First-principles data

* Ta6CrMo5 (Immm): GGA-PBEsol incompressibility 244 GPa
* Ge4RuP4 (P1, #1): MACE-MPA-0+D3(BJ) (machine-learned potential) incompressibility 114 GPa
* Ta2MoFe (Fm-3m, #225): MACE-MPA-0 (machine-learned potential) incompressibility 267 GPa
* PtAg3 (Pm-3m): EAM (force field) incompressibility 141 GPa
* Hf2PtNiGe2 (R3m, #160), on the lattice of Ti2PtNiGe2: r2SCAN meta-GGA incompressibility 238 GPa
* W4S6TeSe (P1): PET-OMat-S+D3(BJ) (machine-learned potential) incompressibility 56 GPa
* NiAg2CuSn4 (C2/m, #12): GGA-PBEsol incompressibility 88 GPa
* HfTiNbGa (P4mm, #99): GGA-PBEsol incompressibility 132 GPa